Calculated properties

Q: What does r²SCAN give for the (0001) face of NaNdS2 in R-3m (terminated by a half layer of Na over S)?
A: The Na surface-atom displacement along the outward normal, referenced to the slab center is -0.44 Å.

Q: What does r2SCAN+U give for the (001) face of SrFe(PO4)F2 in P2_1/c (terminated by O over O (out of SrPO), F, SrP (out of SrPO) and O2F)?
A: The O surface-atom displacement along the outward normal, referenced to the slab center is -0.53 Å.

Task: estimate the r²SCAN result for the (10-10) face of hexagonal ErH3 (terminated by H over ErH2).
Answer: H surface-atom displacement along the outward normal, referenced to the slab center -0.20 Å

Q: What does r²SCAN give for the (110) face of A15 Nb3Pt in Pm-3n (terminated by a half layer of Nb over Nb and Pt)?
A: The Nb surface-atom displacement along the outward normal, referenced to the slab center is -0.25 Å.

Q: What does r²SCAN give for the (01-12) face of La2Rh3Ir in R-3m (terminated by a half layer of Rh over La)?
A: The Rh surface-atom displacement along the outward normal, referenced to the slab center is -0.22 Å.

Q: What does r²SCAN give for the (001) surface of La2ScAlS6 in P21/c (ending in half a plane of La2S2 over 2 S, ScAl, 2 S and La2S2)?
A: The La surface-atom displacement along the outward normal, referenced to the slab center is -0.38 Å and the S surface-atom displacement along the outward normal, referenced to the slab center is 0.11 Å.

Q: What does r2SCAN+rVV10 give for the (110) face of antifluorite Rb2S in Fm-3m (terminated by a half layer of Rb2S over Rb2S)?
A: The S surface-atom displacement along the outward normal, referenced to the slab center is -0.22 Å and the Rb surface-atom displacement along the outward normal, referenced to the slab center is -0.02 Å.

Task: estimate the r²SCAN result for the (101) face of tetragonal perovskite SrZrO3 (terminated by a half layer of SrO over O).
Answer: O surface-atom displacement along the outward normal, referenced to the slab center -0.32 Å and Sr surface-atom displacement along the outward normal, referenced to the slab center -0.03 Å

Task: estimate the r²SCAN result for the (101) surface of TmNi2B2C in I4/mmm (ending in half a plane of Tm over Ni).
Answer: Tm surface-atom displacement along the outward normal, referenced to the slab center -0.25 Å

Task: estimate the r²SCAN result for the (001) surface of Ba4Hf3O10 in I4/mmm (ending in O over Ba).
Answer: O surface-atom displacement along the outward normal, referenced to the slab center -0.02 Å

Task: estimate the r²SCAN result for the (01-12) surface of YbMo6Se8 in R-3 (ending in Se over half a plane of Se and Mo).
Answer: Se surface-atom displacement along the outward normal, referenced to the slab center 0.14 Å

Q: What does r²SCAN give for the (110) face of V3Fe in Pm-3n (terminated by a half layer of V over V and Fe)?
A: The V surface-atom displacement along the outward normal, referenced to the slab center is -0.31 Å.

Q: What does r²SCAN give for the (110) face of B1 CeN (terminated by CeN over CeN)?
A: The Ce surface-atom displacement along the outward normal, referenced to the slab center is -0.01 Å and the N surface-atom displacement along the outward normal, referenced to the slab center is -0.41 Å.

Q: What does r²SCAN give for the (111) surface of purple plague (AuAl2) in Fm-3m (ending in Al over Au)?
A: The Al surface-atom displacement along the outward normal, referenced to the slab center is -0.14 Å.

Task: estimate the r²SCAN result for the (110) face of SrSi2 in P4_332 (terminated by 2 Si over SrSi2).
Answer: Si surface-atom displacement along the outward normal, referenced to the slab center -0.14 Å

Task: estimate the r²SCAN result for the (100) surface of pyrite-type SnO2 in Pa-3 (ending in O over Sn).
Answer: O surface-atom displacement along the outward normal, referenced to the slab center 0.04 Å

Q: What does r²SCAN give for the (0001) face of BaPt3Au2 in P6/mmm (terminated by a half layer of BaAu2 over 3 Pt)?
A: The Ba surface-atom displacement along the outward normal, referenced to the slab center is -0.52 Å and the Au surface-atom displacement along the outward normal, referenced to the slab center is -0.02 Å.

Task: estimate the r2SCAN+rVV10 result for the (110) surface of C10H12Br4N2Pb in C2/m (ending in PbBr2 over 2 H).
Answer: Pb surface-atom displacement along the outward normal, referenced to the slab center -0.20 Å

Q: What does r2SCAN+rVV10 give for the (10-1) face of Mn2TaS6 in C2/m (terminated by 2 S over 4 S)?
A: The S surface-atom displacement along the outward normal, referenced to the slab center is 0.05 Å.

Q: What does r2SCAN+U give for the (101) face of YMnAlO5 in Pbam (terminated by a half layer of O over a half layer of Al, a half layer of Al, YO4, a half layer of O and 2 Mn)?
A: The O surface-atom displacement along the outward normal, referenced to the slab center is -0.12 Å.

Task: estimate the r²SCAN result for the (210) surface of NbNiGe in Pnma (ending in Ge over Nb).
Answer: Ge surface-atom displacement along the outward normal, referenced to the slab center 0.05 Å

Q: What does r²SCAN give for the (112) face of Ca2MnPt3Ge4 in P-4m2 (terminated by PtGe over Ca2MnPtGe2)?
A: The Pt surface-atom displacement along the outward normal, referenced to the slab center is -0.35 Å and the Ge surface-atom displacement along the outward normal, referenced to the slab center is -0.14 Å.

Task: estimate the r2SCAN+U result for the (01-1) surface of BaV2(P2O7)2 in P-1 (ending in O (out of VO) over V (out of VO) and O).
Answer: O surface-atom displacement along the outward normal, referenced to the slab center 0.00 Å

Task: estimate the r2SCAN+U result for the (100) face of Cr2Te4O11 in P2_1/c (terminated by O over Te, O and O).
Answer: O surface-atom displacement along the outward normal, referenced to the slab center 0.07 Å

Q: What does r²SCAN give for the (010) surface of La3InO3 in C2/m (ending in La3InO3 over La3InO3)?
A: The La surface-atom displacement along the outward normal, referenced to the slab center is -0.07 Å and the In surface-atom displacement along the outward normal, referenced to the slab center is -0.57 Å.

Task: estimate the r²SCAN result for the (11-20) face of Ho2In in P6_3/mmc (terminated by Ho2In over Ho2In).
Answer: In surface-atom displacement along the outward normal, referenced to the slab center -0.07 Å

Task: estimate the r2SCAN+U result for the (001) face of BiNiO(AsO4) in P-1 (terminated by a half layer of BiO over a half layer of BiO and O).
Answer: Bi surface-atom displacement along the outward normal, referenced to the slab center -0.61 Å and O surface-atom displacement along the outward normal, referenced to the slab center -0.27 Å

Task: estimate the r²SCAN result for the (100) face of double perovskite Sr2MgWO6 in I4/m (terminated by O over O).
Answer: O surface-atom displacement along the outward normal, referenced to the slab center -0.19 Å

Task: estimate the r²SCAN result for the (001) face of SrIr in Cmcm (terminated by SrIr over SrIr).
Answer: Sr surface-atom displacement along the outward normal, referenced to the slab center 0.12 Å and Ir surface-atom displacement along the outward normal, referenced to the slab center -0.08 Å

Task: estimate the r²SCAN result for the (010) surface of Ca5Al2Si3O14 in C2/c (ending in 2 O (out of 8 O) over 6 O (out of 8 O) and Ca).
Answer: O surface-atom displacement along the outward normal, referenced to the slab center -0.11 Å

Q: What does r2SCAN+U give for the (011) face of Co2(TeO3)F2 in Pnma (terminated by O over Te)?
A: The O surface-atom displacement along the outward normal, referenced to the slab center is -0.07 Å.

Task: estimate the r2SCAN+rVV10 result for the (010) surface of Ba2InAlSe5 in Cmc21 (ending in Se over Se and Al).
Answer: Se surface-atom displacement along the outward normal, referenced to the slab center 0.00 Å